Calculated properties

aluminum (100) surface, bare before adsorption, with 12.6 × 10¹⁴ Cl atoms/cm² adsorbed (periodic surface cell, 1.27 nm² in area) was studied in r²SCAN+rVV10 (remark: a rebuilt layer, which a real surface needn't reach), where its Bader charge before modification (mean), lifted surface Al bonded to 4 added Cl equals 0.00 e, its average Bader charge after modification on lifted surface Al bonded to 4 added Cl equals 2.47 e, its pre-modification mean bond distance of intact back bonds to Al for lifted surface Al coordinated by 4 added Cl equals 2.822 angstrom and its bond length d_avg after modification (unbroken backbonds to Al neighbors, lifted surface Al coordinated to 4 added Cl) equals 3.426 angstrom.